Simulation summary

| crystal | symmetry | case | theory | electronic density of states near the Fermi level (within about 0.4 eV) [states/eV per atom] |
|---|---|---|---|---|
| CaAg2Zn2 | I4/mmm | In_Ag, 1 in 10 | hybrid DFT (HSE06) | 0.370 |